Sn1 Ta1 Ti2(001) slab in Cmcm / r2SCAN meta-GGA / surface energy γ 1.9 J/m^2
B1 H5 Na2 in Cm / r2SCAN meta-GGA / first-stage gravimetric H₂ release capacity 3.53 %
Ag2I3Br in P-1 / rev-vdW-DF2 / volumetric mass density 6.00 g/cc / energy above the lowest-energy combination of other phases 15 meV per atom
Al1 Si1 Te1 in R3̄m / optB86b-vdW / volume 27 Å³/atom
SrCo4As12 in Im-3 / revTPSS / magnetization M 0.0 Bohr magnetons per atom
monoclinic germanium arsenide in C2/m / rev-vdW-DF2 / volumetric mass density 5.17 g/cc / energy above the lowest-energy combination of other phases -9 meV per atom; vs measured: density 5.37 g/cm³ (SiAs type, directly measured density)
Ca1 Li2 Se4 Si1 in I4̄2m / HSE06 hybrid DFT / computed min. direct gap 2.72 eV
Ruddlesden-Popper BaLa₂Fe₂O₇ / r2SCAN meta-GGA / modulus of elasticity in shear 77 GPa / Young's modulus E 199 GPa